Calculated properties

We ran r2SCAN+rVV10 on the (302) face of CaCo2O4 (space group No. 62) (no spin) and found that its specific surface energy is 2.36 J/m^2.
We ran DFT-r2SCAN on the (112) face of Rh2Si (space group No. 62) and found that its workfunction is 4.70 eV.
We ran DD-RSH-CAM with spin-orbit coupling on Ti2GeO6 (space group No. 141) and found that its calculated minimum direct energy gap less the fundamental gap with the dielectric-dependent range-separated hybrid DD-RSH-CAM is 0.30 eV.
We ran DFT-r2SCAN on RhSbTe (space group No. 198) (temperature: 300) and found that its r2SCAN BTE lattice thermal conductivity along c at 300 K is 16.40 W/(m·K).